Task: estimate the RPBE result for zinc diffusing through bulk ruthenium (remark: the same calculation in r2SCAN missed its lab check).
Answer: migration energy of the Zn–vacancy pair on Ru sites 2.02 eV

Task: estimate the LAK on r²SCAN geometries result for an In atom (bonded to 4 O at 2.04 to 2.10 Å) in amorphous In-Ga-Zn-O (In:Ga:Zn = 2:1:3) (defect-free, quenched sample 3) (remark: such values missed their lab check, which had only other elements; a learned potential made the glass).
Answer: QCC C_Q for In-115 -151 MHz

Task: estimate the r²SCAN on HSE06 geometries result for Cr on Al's site in alpha-Al2O3 (R-3c) (charge -2, spin 5/2, about C3 symmetry, nucleus: Al with 6 O at 1.80 to 2.10 Å, 2.87 Å from the atom with the most spin, mean of 3 alike) (remark: the isotropic part lacks core polarization).
Answer: a_iso(²⁷Al) 0.52 MHz and ²⁷Al anisotropic hyperfine constant b (A∥ = a + 2b) 0.77 MHz

Q: What does HSE06 ΔSCF on r²SCAN+rVV10 geometries give for a Mo atom (in C4H13MoN2O; bonded to 2 N and O, and to O of the surface) of the adsorbed product of the step O-Mo(NMe2)3* + H2O → O-Mo(NMe2)2(OH)* + HNMe2 (earlier: Mo(NMe2)4 binds at O-H and loses NMe2 as HNMe2) on (101) surface of α-cristobalite SiO2 with a single-silanol density of 4.9 nm⁻² (coverage 0.61 per nm²) (remark: its lab check passed, but had no case like this; not fully relaxed in its magnetic state; its calibration, in a metal, may not carry over; the product may have lower forms; less sure for a transition metal in a compound)?
A: The Mo 3d5/2 BE (vs. E_vac of the adsorbate-free surface, one-point calibration to experiment) is 235.64 eV.

Q: What does r²SCAN ΔSCF give for the scandium–scandium complex (Sc_Hf–Sc_Hf) in monoclinic hafnium(IV) oxide (P2_1/c, monoclinic) (charge 0, atom: O with 1 O at 1.49 Å, 2 Hf at 2.20 Å and 1 Sc at 2.26 Å, 2.3 Å from the defect) (remark: such values missed their lab check; less sure, as charge may have moved towards the hole)?
A: The O 1s XPS chemical shift vs. the equivalent site in the defect-free crystal is 2.81 eV, the O 1s core-level binding energy shift relative to the average over O sites in the perfect crystal is 2.56 eV and the ΔE_B(O 1s) due to final-state effects (vs. the same site in the pristine host) is 0.04 eV.

Q: What does LDA on r²SCAN+rVV10 geometries give for a shorted capacitor of polar (Pca21) Hf0.5Zr0.5O2 (111) between Rh(111) electrodes (6 cation planes thick, ordered alloy, fcc Rh strained to fit the film, abrupt single-domain model, polarization counted from cubic fluorite, with 1/2 O added for each outermost cation at its top interface, polarized away from the top interface) (remark: the same calculation in HSE06 missed its lab check)?
A: The electron Schottky barrier height with polarization pointing away from the interface is 2.25 eV, the conduction-band offset from the electrode Fermi level (P toward the interface) is 1.88 eV, the Φ_p (P pointing away from the interface) is 1.70 eV and the p-type Schottky barrier with polarisation pointing towards the interface is 2.06 eV.

Task: estimate the GGA-PBEsol result for the band of the N-H stretch of weakly hydrogen-bonded NH2 bonded to Hf and Si (the higher in wavenumber of 2 such; one mode per cell) at the reacting site after the step N-H* + HfBr4 → N-HfBr3* + HBr on β-Si3N4(0001) with 6.0 NH2/nm² and 6.0 NH/nm² (1.5 nm² cell) (remark: such values missed their lab check in r2SCAN+rVV10; the product may have lower forms).
Answer: harmonic vibrational frequency 3403 cm⁻¹

Q: What does r²SCAN+rVV10 give for the band of the C-C stretch of CH3 bonded to C (mixed with the rock of CH3 bonded to C; antisymmetric N-C stretch of CH2 bonded to C and N; the higher in wavenumber of 2 such; one mode per cell) at the reacting site before the step O-SiH2(NEt2)* + H2O → O-SiH2(OH)* + HNEt2 (earlier: SiH2(NEt2)2 binds at O-H and loses NEt2 as HNEt2) on a-InGaZnO4 (6.9 OH/nm²) (1.2 nm² cell) (remark: such values missed their lab check in r2SCAN+rVV10; one small patch, and a learned potential made the glass)?
A: The harmonic vibrational frequency is 1071 cm⁻¹.